RuIr2 in P-3m1, neutral Ir vacancy, Ir-rich by DFT (r2SCAN) => ΔE_f 2.25 eV
Al2Te2Se in Imm2 by r2SCAN+rVV10 => formation enthalpy -0.67 eV per atom
BaZn2O3 (011) in Immm by DD-RSH-CAM, as a correction to r2SCAN (remark: about 1.4 eV more on a face of like energy) => DD-RSH-CAM ionization potential 4.51 eV, EA (DD-RSH-CAM) 0.16 eV
Sc3RhO6 in R-3 by the study of doping limits (r2SCAN, against HSE06's band edges) => n-type pinning energy below the CBM 1.32 eV, p-type doping limit above the VBM -0.33 eV
TaTc in Pm-3m by DFT (r2SCAN) => incompressibility 274 GPa
In2SbP in P-4m2 by HSE06+D3 => mean atomic volume 28.8 Å³ per atom
VCrC in P2_12_12 by DFT (r2SCAN) => ρ 6.21 g/cm3, decomposition energy (negative if stable) 128 meV atom⁻¹, cohesive energy per atom 5.53 eV per atom, total DOS at the Fermi energy 0.59 per eV per atom
Lu2Mo3O12 in Pbcn, C in an interstitial position by DFT (r2SCAN) => C–host binding energy for a single guest atom -3.60 eV, change in cell volume induced by one extra carbon atom -1.9 Å^3, change in total magnetic moment of the cell on adding one C atom 2 μB
Ti2GeO6 (0001) in P-31m by r2SCAN+U+rVV10 => surface energy 1.08 J m-2
KNi4Sb2 in R-3m by DFT (r2SCAN) => formation enthalpy -0.24 eV per atom
Zr3O in R-3c by r2SCAN, with faces that a learned potential relaxed and DFT didn't => energy of formation of a 5 nm nanocrystal based on surface slabs optimised with an ML potential instead of DFT -1.226 eV per atom
Ag2MgSiS4 in I-42m by the study of doping limits (r2SCAN, against HSE06's band edges) => n-type pinning energy below the CBM 1.47 eV, p-type doping limit above the VBM 0.15 eV
LiCaSb in F-43m by r2SCAN+rVV10 => incompressibility 40 GPa
NiSi35C36 in P3m1 by DFT (r2SCAN) (remark: the magnetic order is undecided) => magnetic moment 0.03 μB/atom
TbTi2Ga4 in I4/mmm by revTPSS => formation enthalpy -0.63 eV per atom
Hf3Ni7 in P-1 by DFT (r2SCAN) => formation enthalpy -0.47 eV per atom